Simulation summary

ZrTi2Pt (space group Ama2) by MACE-MPA-0 (machine-learned potential) (remark: without LO-TO splitting) => highest Γ-point phonon frequency 289 1/cm